Computed values

Calculations on a Mn atom (in CHMnO2; bonded to O, and to 3 O of the surface) of the adsorbed product of the step O-Mn(EtCp)* + HCOOH → O-Mn(O2CH)* + EtCpH (earlier: Mn(EtCp)2 binds at O-H and loses EtCp as EtCpH) on (101)-oriented α-cristobalite SiO2 with a single-silanol surface concentration of 4.9 × 10¹⁴ cm⁻² (adsorbed at an areal density of 0.61/nm²) with r2SCAN+rVV10 (remark: the product may have lower forms) yield a bond length Mn-O of 2.00 Å, a shortest bond length Mn-O (to the surface) of 1.89 Å, a longest bond length Mn-O (to the surface) of 2.40 Å and a height above the adsorbate-free surface's top heavy atom of 0.4 Å.